First-principles data

Al(N(CH3)2)(Me-amd) adsorbed on Al/Ni-terminated NiAl(110), Me-amd: N,N'-dimethylacetamidinate / r2SCAN+rVV10//rev-vdW-DF2 (remark: the same calculation in rev-vdW-DF2 missed its lab check) / formation energy taking Al(s), CH4(g), NH3(g) and H2(g) as the reference states: 3.49 eV
atomic H adsorbed on Ru(0001) precovered with 5.9 O per nm², 1.02 nm² cell / optB88-vdW//rev-vdW-DF2 (remark: the same calculation in rev-vdW-DF2 missed its lab check on clean surfaces) / energy of formation from H2(g): -0.24 eV / change in E_ads with respect to the pristine surface (positive = less strongly bound): 0.31 eV
Al(CH3CH(CH2)CH3)I adsorbed on Al-terminated θ-CuAl2(001) / rev-vdW-DF2 (remark: this method missed its lab check) / formation energy taking Al(s), CH4(g), HI(g) and H2(g) as the reference states: 0.30 eV
interstitial F in amorphous Ga-Zn oxide (Ga:Zn = 1:5), at a site where it rests at charge -1 as a fluoride ion, with F bonded to Ga at 1.99 Å, Zn at 2.13 Å, Zn at 2.19 Å, Fermi level at the conduction band minimum, against ½F2 / r²SCAN (remark: a learned potential made the glass; not checked against measurements; one site in one model) / energy of formation for charge state -1: -3.19 eV
CHCHCHC adsorbed on Rh(111) precovered with 6.0 O per nm², 1.01 nm² cell / r2SCAN+rVV10//rev-vdW-DF2 (remark: the same calculation in rev-vdW-DF2 missed its lab check on clean surfaces; the slab's lower magnetic state isn't used) / energy of formation from CH4(g) and H2(g): 5.11 eV / change in E_ads with respect to the pristine surface (positive = less strongly bound): 1.10 eV
SiBrCl on Si-terminated TaSi2(10-12) / r2SCAN+rVV10//rev-vdW-DF2 (remark: the same calculation in rev-vdW-DF2 missed its lab check) / formation energy relative to HCl(g), SiH4(g), HBr(g) and H2(g): -2.28 eV
SiBrCH3 adsorbed on Si-terminated HfSi(210) (axes b < c < a) / rev-vdW-DF2 (remark: this method missed its lab check; some starts fell apart, so it may be short-lived) / formation energy relative to CH4(g), SiH4(g), HBr(g) and H2(g): -1.75 eV
CHC adsorbed on Si-terminated ZrSi2(021) (axes c < a < b) / rev-vdW-DF2 (remark: this method missed its lab check) / energy of formation from CH4(g) and H2(g): 2.72 eV
Rh(CH3CH(CH2)CH3)(PF3)2 surface species on the Al/Rh-terminated (110) facet of RhAl / optB88-vdW//rev-vdW-DF2 (remark: the same calculation in rev-vdW-DF2 missed its lab check) / E_f [Rh(s)/CH4(g)/HF(g)/PH3(g)/H2(g) references]: -3.02 eV
CH3CH2CH2 on the mixed aluminum/iridium-terminated IrAl (110) surface / RPBE//rev-vdW-DF2 (remark: the same calculation in rev-vdW-DF2 missed its lab check) / energy of formation from CH4(g) and H2(g): 2.58 eV
cyclo[CH2CHCHCHCHCH] adsorbed on Al-terminated RuAl(100) / optB88-vdW//rev-vdW-DF2 (remark: the same calculation in rev-vdW-DF2 missed its lab check) / energy of formation from CH4(g) and H2(g): 4.99 eV
CH3C(C)CH3* on Ir(111) / optB88-vdW//rev-vdW-DF2 (remark: the same calculation in rev-vdW-DF2 missed its lab check) / energy of formation from CH4(g) and H2(g): 2.23 eV